Computed values

## amorphous ternary oxide containing gallium and zinc in a mole ratio of 1 to 1, Zn atom (bonded to 4 O and 1 H; to 5 O without the defect; 1.73 Å from the defect) at interstitial H (charge -1; as H on metal; nearest metals Zn at 1.7 Å, Zn at 1.7 Å, Ga at 2.6 Å, Ga at 3.0 Å and Zn at 3.4 Å)
r2SCAN results
remark: such values missed their lab check; a learned potential made the glass; the structure isn't a minimum in HSE06; usually not the lowest form at this charge
quadrupole coupling C_Q of ⁶⁷Zn: 22.1 MHz
field-gradient asymmetry η: 0.25

## In$_2$O$_3$ in the amorphous state, O atom (bonded to 3 In; to 4 In without the defect; 2.95 Å from the defect) at interstitial H (charge -1; as a hydroxyl; nearest metals In at 2.6 Å, In at 2.7 Å, In at 2.7 Å, In at 2.8 Å and In at 2.9 Å)
r2SCAN results
remark: not checked against measurements; a learned potential made the glass; it may ionize in a larger cell; metals trap two of the electrons, and in HSE06 such forms are almost never as stable as charge +1; includes a lasting rearrangement of the glass; without the cell's charged background, about 0.2 eV higher per unit of positive charge; with the core hole its sign may differ
initial-state O 1s binding-energy shift (relative to its element's mean in the defect-free film): -0.23 eV
initial-state O 1s binding-energy shift (relative to the same atom without the defect): 0.11 eV

## N$_2$OSi$_2$ (Cmc2$_1$), N$_{\mathrm{O}}$–N$_{\mathrm{O}}$, charge -1, spin 1/2, about Cs symmetry, nucleus: N with 2 Si at 1.70 Å, part of the defect and with the most spin
r²SCAN on HSE06 geometries results
remark: this charge is never the stable one; in a test radical the isotropic part was over 25% off the all-electron value
isotropic ¹⁴N hyperfine coupling a: 47.2 MHz
axial ¹⁴N hyperfine coupling b (A∥ = a + 2b): 36.5 MHz

## gas-phase ion-pair formation e⁻ + SiF3(iPr-amd) → SiF2(iPr-amd)⁺ + F⁻ + e⁻, iPr-amd: N,N'-diisopropylacetamidinato
r²SCAN-D4//ωB97X-D3(BJ) results
remark: not checked against measurements
thermochemical threshold energy at 0 K: 8.14 eV

## 2H-S$_2$W, Va$_{\mathrm{S}}$–C$_{\mathrm{S}}$, 2H, lattice fixed at experiment, q = -1, Cs (nearly C3v)
RPBE results
mean distance from C to 3 W neighbours (for the defect's C): 1.980 Å

## surface step Ir(acac)(CO)$_2$* → Ir(CO)$_2$* + acac* on the iridium (211) surface predosed with 2.2 Si per nm², 1.82 nm² cell, acac: acetylacetonate
rev-vdW-DF2 results
remark: the saddle has no imaginary mode on a rigid slab
Ir-O distance in the transition state (breaking bond): 3.27 Å
net Bader charge on the adsorbate in the transition state: -0.87 e
zero-point correction to the forward barrier: -0.07 eV

## reaction Al(EtCp)(CH3)2* → Al(CH3)2* + (EtCp)* on Al-terminated NiAl(100)
harmonic transition-state theory on rev-vdW-DF2 results
remark: this method missed its lab check on barriers; an adsorbate's ring lies on the surface, and has nearly left its metal; no saddle, as the path falls straight to the products
log10 of the forward rate constant in s⁻¹ (200 °C): 12.2
log10 of the forward rate constant in s⁻¹ (300 °C): 12.5
log10 of the forward rate constant in s⁻¹ (400 °C): 12.8

## polar orthorhombic (Pca21) HfO2 with Mg on 6.25% of the cation sites and compensating vacancies on 3.12% of the O sites, (001) film at -2% biaxial strain, one quasi-random Hf30Mg2O62 cell
r²SCAN+rVV10 results
density: 10.319 g/cm³
effective polar phonon frequency: 311 cm-1

## alpha-cristobalite SiO$_2$ (101) surface carrying 4.9 × 10¹⁴ single silanols/cm², band of the symmetric Si-C stretch of CH3 bonded to Si (mixed with the symmetric Si-O stretch of O bonded to two Si; one mode per cell) at the reacting site before the step O-SiMe3* + Al2Me6 → O-Al2Me5* + SiMe4 (earlier: SiMe3(NMe2) binds at O-H and loses NMe2 as HNMe2), 1.6 nm² supercell
r²SCAN+rVV10 results
remark: not checked against measurements; less sure, as it couples to atoms that were held
infrared intensity (per cell, field normal to the surface): 7.0 km/mol

## Cu (Fm-3m), tensile axis ∥ [211], all other σ$_{ij}$ = 0
r2SCAN results
remark: past the first instability in r2SCAN
transverse strain (perpendicular to the load and to [01-1], at 10% tensile strain): -2.9 %
transverse strain (perpendicular to the load and to [01-1], at 12.5% tensile strain): -3.9 %
transverse strain (perpendicular to the load and to [01-1], at 15% tensile strain): -4.9 %
transverse strain (perpendicular to the load and to [01-1], at 17.5% tensile strain): -6.1 %
transverse strain (perpendicular to the load and to [01-1], at 20% tensile strain): -7.2 %
transverse strain (perpendicular to the load and to [01-1], at 22.5% tensile strain): -8.4 %

## ordered Hf$_{0.5}$Zr$_{0.5}$O$_2$ (Pc), N$_{\mathrm{O}}$–La$_{\mathrm{Hf}}$, polar ortho. phase, Hf and Zr (001) planes stacked alternately, O site of coordination number 4, net charge +2, C1 defect symmetry
RPBE at r²SCAN's lattice results
mean distance from N to 2 O neighbours (for the defect's N): 1.451 Å

## Re (P63/mmc), cleavage on the (0001) plane, cut between atomic planes 2.23 Å apart
PBEsol on rescaled r²SCAN geometries results
remark: not checked against measurements; in r2SCAN the structure is unstable, or nearly so, even before it's strained
rigid work of separation (both faces together, unrelaxed): 6.46 J/m²
peak traction (in rigid separation, estimated at r2SCAN's peak opening): 45.8 GPa

## pristine Al(111), O atom (in CO; bonded to C; O-C 1.14 Å) of the adsorbed product of the step Co(C5H5)(CO)* → Co(C5H5)* + CO* (earlier: CoCp(CO)2 dissociates at its bond to CO), adsorption density 0.91 nm⁻²
r²SCAN ΔSCF on r²SCAN+rVV10 geometries results
remark: its lab check passed, but had no case like this; the product may have lower forms
core-level O 1s binding energy (from the Fermi level, calibrated to one measured line): 532.70 eV

## ZrSSe stacked AbC AcB on a ZrS$_2$ layer, its S side down and Se side up (S-Zr-Se), atomic planes listed from the bottom, A/B/C for anions, layers strained to share one in-plane unit cell
optB86b-vdW results
remark: not checked against measurements
electrostatic potential step (vacuum above minus below): 25.4 mV
interlayer shear mode of rigid layers: 15.3 cm-1
interlayer breathing mode of rigid layers: 37.0 cm-1

## MgO, Cr$_{\mathrm{Mg}}$, total magnetic moment 3 μB for q = +1 and 4 μB for q = 0
r2SCAN results
remark: this method missed its lab check
transition level above valence band (+1/0): 4.05 eV
transition level below conduction band (+1/0): 1.64 eV

## polar dissociation of an isolated Cr(CO)$_5$(N$_2$) molecule to Cr(CO)$_5$⁻ and N$_2$⁺ by electron impact
B2GP-PLYP-D3(BJ)//ωB97X-D3(BJ) results
remark: not checked against measurements; spin-contaminated
thermochemical threshold energy at 0 K: 14.87 eV

## fluorinated ZnO(10-10) surface of wurtzite, 11.9 F per nm², Cl atom (bonded to 2 Zn of the surface) of reacted AlCl3 (split into AlCl2 (on F and O) and Cl (on Zn)), adsorption density 0.75 nm⁻²
r²SCAN on r²SCAN+rVV10 geometries results
remark: the surface is metastable, as it has a lower form; other products may be lower
Bader charge of Cl (ground state): -0.58 e
Bader charge of Cl (with the core hole, counting its charge): 0.07 e
adsorbate's gain of Bader electrons with the core hole (which overstates the charge transfer): 0.32

## amorphous 1:1:4 indium-gallium-zinc oxide, O atom (bonded to 4 Zn; 3.09 Å from the defect) at interstitial H (charge -1; as H on metal; nearest metals Zn at 1.9 Å, In at 1.9 Å, Zn at 2.2 Å, Zn at 2.5 Å and Zn at 3.2 Å)
HSE06 on r²SCAN geometries results
remark: such values missed their lab check; a learned potential made the glass; usually not the lowest form at this charge; includes a lasting rearrangement of the glass
quadrupole coupling C_Q of ¹⁷O: -2.83 MHz

## (Be, Si) co-doped layered hexagonal AlN with 25% Be and 25% Si on the cation sites, layers held flat, fully relaxed, single Al$_{24}$Be$_{12}$Si$_{12}$N$_{48}$ SQS
LDA results
remark: not checked against measurements
lattice constant a: 3.137 Å
lattice constant c: 4.144 Å

## substrate-free 1L 2H-WSe$_2$ containing an intralayer Re interstitial
HSE06 results
remark: the same atoms are lower as another defect; such sites, shapes and spins missed their lab check
net spin moment (charge +2): 1 μB
distance from the Re atom to its nearest neighbour, Se (charge +2): 2.48 Å
Bader charge of the Re atom (charge +2): 0.46 e
net spin moment (charge +1): 0.0 μB
distance from the Re atom to its nearest neighbour, Se (charge +1): 2.47 Å
Bader charge of the Re atom (charge +1): 0.46 e

## aqueous cleavage of the Si-N bond of Si(OSi(OH)3)(OH)2-NHSiH3 (a cluster model of nitride with silica on it) by H2PO4⁻, associative pathway, 3 additional explicit waters, etchant concentration 1 mol/L
B3LYP-D4/C-PCM results
remark: this method missed its lab check; ωB97M-V's Si-N barriers are far below those from measured etch rates
Gibbs energy rise at 25 °C (between the two points that set ωB97M-V's barrier): 44.5 kJ/mol

## clean AlAs(001)-c(4×4)β surface, reaction Ga(CH3)3(g) → Ga(CH3)2* + CH3* (dissociative adsorption) at the two atoms of one dimer (bare As and bare As), at the center dimer of a dimer block, 1.28 nm² supercell
r²SCAN+rVV10 results
remark: not checked against measurements
adsorption energy before reaction (negative if bound): -0.62 eV
reaction energy (from the separated reactants to the product): -1.18 eV

## gas-phase ion-pair formation e⁻ + NbF4(OiPr) → NbF3(OiPr)⁺ + F⁻ + e⁻
PBE0-D3(BJ)//ωB97X-D3(BJ) results
remark: not checked against measurements
thermochemical threshold energy at 0 K: 8.87 eV

## monoclinic HfO$_2$ (P2$_1$/c), Ag$_{\mathrm{Hf}}$, charge -2, spin 1/2, about C1 symmetry, nucleus: O with 3 Hf at 2.13 to 2.19 Å and 1 Ag at 2.23 Å, 2.23 Å from the atom with the most spin
PBEsol on HSE06 geometries results
isotropic ¹⁷O hyperfine coupling a: -42.6 MHz
axial ¹⁷O hyperfine coupling b (A∥ = a + 2b): -19.3 MHz
quadrupole coupling eQVzz/h of ¹⁷O: -1.75 MHz
net spin on the atom (in its Voronoi cell): 0.121 electrons